DFT results

r2SCAN predicts that Ru on Ni's site in NiAl (space group Pm-3m) has a relaxation volume (216-site supercell) of 3.8 Å³, a distance from the defect atom to the nearest Al atom of 2.51 Å and a Bader charge of the Ru defect atom of -3.14 e.

DD-r2SCAN gives the F_i-C_Ge associate in diamond-cubic Ge (charge-state-specific ground-state geometry) a relaxation volume (charge +1, Fermi level at the valence band top) of -9.4 Å³, a relaxation volume (charge +1, Fermi level at the conduction band bottom) of -1.7 Å³, a slope of the formation energy with tensile biaxial strain in the (001) plane (charge +1, Fermi level at the valence band top, minimum over orientations) of 34 meV/%, a slope of the formation energy with tensile biaxial strain in the (001) plane (charge +1, Fermi level at the valence band top, maximum over orientations) of 68 meV/%, a slope of the formation energy with tensile strain under uniaxial stress along [110] (charge +1, Fermi level at the valence band top, minimum over orientations) of -25 meV/% and a slope of the formation energy with tensile strain under uniaxial stress along [110] (charge +1, Fermi level at the valence band top, maximum over orientations) of 67 meV/%.

DD-r2SCAN predicts that a H_i center in baddeleyite-type HfO2 (charge-state-specific ground-state geometry) (remark: not checked against measurements) has a relaxation volume (charge -1, Fermi level at the valence band top) of 4.3 Å³, a relaxation volume (charge -1, Fermi level at the conduction band bottom) of 3.1 Å³, a slope of the formation energy with tensile biaxial strain in the (001) plane (charge -1, Fermi level at the valence band top) of -85 meV/% and a slope of the formation energy with tensile strain under uniaxial stress along [100] (charge -1, Fermi level at the valence band top) of -94 meV/%.

RPBE predicts that F trapped at a vacancy in Ni (space group Fm-3m) (ferromagnetic, F next to 9 Ni) (remark: rough, from a coarse k-mesh) has a relaxation volume of 2.0 Å³.